Calculated properties

## bare W(110) versus amorphous SiO2 with 4.1 OH per nm², initial uptake of bis(cyclopentadienyl)dimethylhafnium with no inhibitor, precursor at 10 Pa
transition-state theory on optB88-vdW//r²SCAN+rVV10 (no better than guessing on published processes) results
remark: r2SCAN+rVV10 missed its lab check on sticking probabilities; first steps on ideal surfaces, not a film's selectivity; one patch of a glass that a learned potential made; the slab has a lower form; this approach missed its lab check on selectivity; uptake on W(110) may be too high
log10(R_W(110)/R_SiO2) for uptake at 150 °C: 0.0
log10(R_W(110)/R_SiO2) for uptake at 250 °C: 0.0
log10(R_W(110)/R_SiO2) for uptake at 350 °C: 0.0

## 5-atom Ta cluster on the bare TaC(100) surface, lowest-energy isomer identified, without surface reaction
PBEsol results
remark: the same calculation in r2SCAN+rVV10 missed its lab check; rests on an intact structure that is metastable against reacting with the surface
energy required to break up into separate 3- and 2-atom clusters on the surface: 2.79 eV

## otherwise hydrogen-covered, 2×1-reconstructed (001) surface of silicon, reaction SnCl2(g) → SnCl2* (addition to dangling bonds; the Sn atom bridges the two sites) at the two atoms of one dimer (bare Si and bare Si), 2.36 nm² surface cell
HSE06-D3(BJ)//r²SCAN+rVV10 results
remark: its k-points omit Γ, so the gap may be too wide
calculated thin-slab band gap including surface states before the reaction: 1.56 eV
highest occupied orbital energy E_HOMO of the unreacted slab (vacuum level at zero): -5.34 eV
energy of the slab's lowest unoccupied state relative to the vacuum level before reaction: -3.78 eV
calculated band gap E_g of the thin slab with its surface states in the product-adsorbed configuration: 2.39 eV

## bare Cu(111), Cl atom (bonded to 3 Cu of the surface) of reacted POCl3 (split into Cl2OP (on Cu) and Cl (on Cu)), coverage 1.14 per nm²
RPBE ΔSCF on r²SCAN+rVV10 geometries results
remark: not checked against measurements; other products may be lower
Cl 2p3/2 core-level shift (CLS) from Cl bound to P in gas-phase POCl3 after conversion to the vacuum scale by adding the adsorbate-free surface's work function: -4.10 eV

## a 5-layer stack of MoS2 in AbA BcB AbA BaB AbA stacking, sites lettered from the bottom, anions in capitals
rev-vdW-DF2 results
remark: not checked against measurements
change in average atomic-site electrostatic potential from layer 1 to layer 2 (numbered from the bottom up): -51.3 mV
change in average atomic-site electrostatic potential from layer 2 to layer 3 (numbered from the bottom up): 60.1 mV
change in average atomic-site electrostatic potential from layer 3 to layer 4 (numbered from the bottom up): -0.4 mV
change in average atomic-site electrostatic potential from layer 4 to layer 5 (numbered from the bottom up): -8.7 mV

## CH3CH2CH3 adsorbed on Sc/Si-terminated ScSi(010) (axes c < a < b)
optB88-vdW//rev-vdW-DF2 results
remark: the same calculation in rev-vdW-DF2 missed its lab check; the program warned about an electronic state
E_ads (negative if bound): -0.57 eV
ΔE_form (ref. CH4(g) and H2(g)): 0.76 eV

## initially bare wurtzite ZnO(10-10), after adsorbing 4.5 HF per nm², 1.34 nm² cell
r²SCAN+rVV10 results
remark: a rebuilt layer, which a real surface needn't reach
mean Bader charge before modification of surface Zn bonded to 1 F of the added atoms: 1.27 e
mean Bader charge of surface Zn bonded to 1 added F, after modification: 1.33 e
mean d(Zn–O) of intact back bonds, pre-modification, surface Zn receiving 1 added F: 1.932 Å
average length of the unbroken Zn–O back bonds after surface modification, for surface Zn atoms with 1 added F attached: 1.953 Å

## dissociation of adsorbed MoH2 into adsorbed MoH and H on Mo(110)
RPBE//rev-vdW-DF2 results
remark: this method puts whole depositions too far uphill
ΔE_rxn (species adsorbed separately): 0.01 eV

## 4H-carborundum, complex of As at the Si position and a C monovacancy, 4H polytype, charge 0, spin 1/2, on the hexagonal site of Si and the quasi-cubic site of C, about Cs symmetry, nucleus: Si with 4 C at 1.88 to 1.89 Å, 3.05 Å from the atom with the most spin
PBEsol on HSE06 geometries results
net spin within the atom's Voronoi cell: 0.018 electrons

## centrosymmetric orthorhombic (Pbcn) HfO2 with Lu dopants on 6.25% and Ta dopants on 6.25% of the metal sites, zero stress, one Hf28Lu2Ta2O64 special quasirandom structure (SQS)
r²SCAN+rVV10 results
Lu effective coordination number: 5.9
mean Lu bond length: 2.183 Å
Hf effective coordination number: 5.8
mean Hf bond length: 2.080 Å
Ta effective coordination number: 5.7
mean Ta bond length: 1.987 Å

## electron-induced loss of a singly charged iodine cation from gas-phase NbI5 leaving neutral NbI4 and 2 free electrons
r²SCAN-D4//ωB97X-D3(BJ) results
remark: not checked against measurements; includes a large, rough spin-orbit shift
E_th (thermochemical, 0 K): 11.84 eV

## one adsorbed Ir atom on a (110)-oriented W substrate compressed by 1.5% along both in-plane directions
RPBE results
remark: not checked against measurements
lowest hopping diffusion barrier: 0.858 eV

## tetragonal (P42/nmc) ZrO2 with Ge on 18.8% of the cation sites, stress-free, one quasi-random Zr26Ge6O64 cell
HSE06 results
remark: not checked against measurements; the tetragonal cell is distorted, and is tetragonal only on average
calculated E_gap (counting any defect levels): 5.38 eV

## the reaction Ru(tmm)(CO)3* + O* → Ru(CH2C(CH)CH2)(CO)3* + OH* on Ru(10-11), tmm: trimethylenemethane
harmonic transition-state theory on RPBE//rev-vdW-DF2 results
log10 k_fwd (s⁻¹ per site, unit coverages) at 200 °C: -0.7
log10 k_fwd (s⁻¹ per site, unit coverages) at 300 °C: 1.7
log10 k_fwd (s⁻¹ per site, unit coverages) at 400 °C: 3.5
log10 of the backward rate constant in site⁻¹ s⁻¹ at 300 °C and unit coverages: 0.2

## zinc blende GaN with Y on 4.17% of the cation sites, stress-free, one quasi-random Ga46Y2N48 cell
HSE06 on r²SCAN+rVV10 geometries results
remark: this method missed its lab check
calculated E_gap (counting any defect levels): 3.08 eV

## the reaction MoO2Cl2* → MoOCl2* + O* on Mo/N-terminated β-Mo2N(001)
rev-vdW-DF2 results
remark: it probably has a faster way to split
Mo-O separation at the saddle point for the dissociating bond: 3.31 Å
ν_imag of the transition state (magnitude, slab frozen): 96 1/cm
net Bader charge of the adsorbate at the transition state: -1.81 e
ZPE difference between transition state and initial state: -0.04 eV

## amorphous HfO2 with 6.7 OH per nm², reaction OH* + aniline → NHPh* + H2O, 1.19 nm² cell, gas at 10 Pa
transition-state theory on rev-vdW-DF2//r²SCAN+rVV10 results
remark: this method missed its lab check on sticking probabilities; one patch of a glass that a learned potential made
E_a(from adsorbed state, 250 °C) in the Arrhenius rate law: 0.88 eV
decadic logarithm of the rate coefficient in s⁻¹ for reaction out of the adsorbed state at 250 °C: 4.7
log10 of the reaction probability at 250 °C: -5.0

## SiClI2* dissociation to SiClI* + I* over the Ru/Si-terminated CsCl-type RuSi(110) slab
rev-vdW-DF2 results
remark: this method missed its lab check
transition-state energy relative to the adsorbed reactant: 0.47 eV

## Σ29 (520)[001] symmetric tilt grain boundary in fcc Ir
r2SCAN results
remark: this method missed its lab check
grain boundary energy: 1.908 J m⁻²
excess volume per unit area: 0.42 Å

## reaction Si(OH)3-SiH3 + F⁻ (Si-Si cleavage, aqueous, Si cluster model), associative attack at 1 molar etchant, with 2 more water molecules included explicitly
ωB97M-V/C-PCM//B3LYP-D4 results
remark: this method missed its lab check; the change with temperature is unreliable; B3LYP-D4 and ωB97M-V disagree, so the saddle may be misplaced
lg(k/s⁻¹) per bond from Eyring theory at 80 °C and c(etchant) = 1 mol/L: 7.0

## a-InGaO (In:Ga = 1:1), Ga atom (bonded to 4 O at 1.81 to 1.91 Å), undefected host, quenched structure no. 2
r²SCAN with semicore states results
remark: such values missed their lab check; a learned potential made the glass
NQCC C_Q for Ga-71: -21.6 MHz

## Ge-doped polar orthorhombic (Pca2_1) Hf0.5Zr0.5O2 with Ge on 3.12% of the cation sites and uncompensated vacancies on 1.56% of the O sites, 0 GPa, one Zr16Hf15GeO63 quasirandom supercell, spatially uniform +P to −P switching, tetragonal pathway
HSE06 on r²SCAN+rVV10 geometries results
calculated E_gap (at the transition state): 3.98 eV

## gas-phase dissociative electron attachment e⁻ + SiF3(NMe2) → SiF3⁻ + NMe2
r²SCAN-D4//ωB97X-D3(BJ) results
remark: not checked against measurements
E_th (thermochemical, 0 K): 2.01 eV

## rutile cell of 16 TiO2 formula units with 2 Ti replaced with Al and 1 O atom removed, MoO2-clamped (110) epitaxial film, most stable arrangement identified, space group C2, ideal rutile axis convention with a ≤ b
r²SCAN+rVV10 results
remark: not checked against measurements; the rutile cell can't hold a distortion that may lower it; functionals disagree on whether it's polar; for one orientation of the dopants; undoped rutile TiO2 comes out much too soft; includes local shifts around the defects
mean polar off-centring of titanium along the a axis: 0.035 Å
mean polar displacement Δ_Ti along b: 0.035 Å
mean polar displacement Δ_Ti along c: 0.000 Å
polarization P from ionic displacements and formal charges: 7.1 μC/cm²